Computed values

We ran r²SCAN+rVV10 on Ga₂SnI₂ in I-4m2 and found that its mass density is 4.89 g/cm^3, its decomposition energy (negative if stable) is 73 meV atom⁻¹ and its E_coh per atom is 2.73 eV atom⁻¹.
When Sb₂Se₂S in R-3m is calculated with r²SCAN+rVV10, the effective hole mass mh* along the direction of largest mass is 0.23 mₑ, the energy separation between the highest and second-highest valence bands at the VBM k-point is 2.00 eV, the smallest vertical gap to the next band up among states near the conduction band edge is 0.80 eV, the smallest energy separation to the next band among states near the valence band maximum is 1.72 eV and the mean in-plane effective mass of holes mh* is 0.23 mₑ.
When Al₂Ti₃S₆Cl₆ in P-31m is calculated with r²SCAN+D4, the calculated EP at the smallest direct gap is 2.03 eV.
When LiBaBr3 in Cmcm is calculated with r2SCAN, the high-frequency dielectric constant is 3.41.
When ThHfN₂Te in I4mm is calculated with HSE06, the volume per atom is 19 Å³/atom.
We ran r2SCAN on Ti3C2N in P63/mmc and found that its mass density is 5.00 g/cm^3, its E_coh per atom is 6.93 eV atom⁻¹ and its density of states at the Fermi level is 0.24 per eV per atom.
We ran PBEsol on Sc₂Mo₂AlC₂N in P6₃/mmc and found that its volume per atom is 12 Å³/atom.
We ran r²SCAN+rVV10 on Rb2LiScCl6 in Fm-3m and found that its volume per atom is 25 Å³/atom.
When KLiO2 in P63/mmc is calculated with r²SCAN+rVV10, the formation energy is -1.4 eV atom⁻¹.
We ran HSE06 with spin-orbit coupling on BaSnSb₂Te₅ in P3m1 and found that its fraction of the CBM spin texture along a single axis (HSE06) is 50 %, its HSE06 spin splitting at the conduction band minimum is 106 meV, its Eg (HSE06+SOC) is 0.20 eV, its single-axis spin fraction at the valence band edge in HSE06 is 50 %, its valence-band-edge spin splitting calculated with HSE06 is 64 meV and its HSE06 conduction-band-edge Rashba constant is 3.17 eV Å.
We ran G₀W₀@r²SCAN (without spin-orbit coupling, for such light atoms) on KF₃ in I4/mcm and found that its smallest direct bandgap in single-shot GW (G₀W₀) with spin–orbit effects is 6.78 eV and its calculated difference between the direct and fundamental band gaps (G0W0+SOC) is 0.00 eV.
We ran r2SCAN on MgGaGe in P4/nmm and found that its root-mean-square band velocity at EF is 10.60 10⁵ m/s and its intermediate-to-minimum plasma frequency ratio is 1.4.
When Lu₄S₅ in I4/m is calculated with r2SCAN, the spectral width of the transparent region above the lowest plasmon frequency is 0.90 eV, the bandwidth of hyperbolic dispersion is 0.00 eV, the C* is 42, the L* is 39, the a* value is 42 and the CIELAB yellow-blue coordinate b* is -1.
We ran r2SCAN on SrHg₂Al₂ in I4/mmm and found that its net magnetic moment μ is 0.0 μ_B/atom.
We ran r²SCAN+rVV10 on CsHgCl₃ in Pmm2 and found that its decomposition energy (negative if stable) is 15 meV atom⁻¹.
We ran r2SCAN on palladium diantimonide (PdSb₂) in Pnnm and found that its integrated solar absorptance A_sol of an optically flat surface is 40 %, its localised surface plasmon Q factor (−ε1/ε2) for 633 nm light is 0.00, its reflectance R at λ = 633 nm is 60 %, its visible light transmission (VLT) at 10 nm film thickness is 13 %, its variation of reflectance R with polarisation at 633 nm is 1 points and its average interband ε2 from 800 to 2500 nm is 28.4.
When NaGaI₃Br in P2₁2₁2₁ is calculated with r²SCAN+rVV10, the formation energy is -1.0 eV atom⁻¹.
We ran r2SCAN on ScMgPt₂ in P4/mmm and found that its bandwidth of hyperbolic dispersion is 0.10 eV, its C* is 8, its L* is 83, its a* value is -1, its CIELAB yellow-blue coordinate b* is 8 and its lowest plasma energy ħω_p over all polarisations is 2.38 eV.
When RbCuTiTe₃ in Pnna is calculated with r²SCANh, the formation energy is -0.9 eV atom⁻¹.
When RhCuBe₂ in Fm-3m is calculated with r2SCAN, the B0 is 192 GPa.
We ran rev-vdW-DF2 on rhombohedral antimony telluride in R-3m and found that its mass density is 6.35 g/cm^3, its decomposition energy (negative if stable) is -30 meV atom⁻¹ and its density of states at the Fermi level is 0.00 per eV per atom. As measured, it has a density of 6.5 g/cm³ (rhombohedral).
When Sc₂Ir₃Ga₅ in P4/mbm (element: Sc) is calculated with a learned potential, harmonic, on a structure that the potential relaxed and DFT didn't, the MLIP-predicted lowest ω_opt(Γ) (< 0 if imaginary) is -25 cm-1, the highest Γ-point phonon frequency without LO-TO splitting (machine-learning potential) is 288 cm-1, the phonon ω_min over cell-doubling q (ML potential, < 0 if imaginary) is -48 cm-1, the wavenumber of the largest imaginary mode from a machine-learned force field (written as negative, 0 if absent) is -48 cm-1 and the upper limit of the phonon spectrum predicted by an ML potential is 315 cm-1.
When Bi₂OS₂ in P4/nmm is calculated with mBJ, the calculated offset of the smallest direct gap above Eg from the modified Becke–Johnson (mBJ) potential is 0.00 eV.
We ran HSE06 on NbO2(ClO2) in P21 and found that its calculated Eg is 3.5 eV.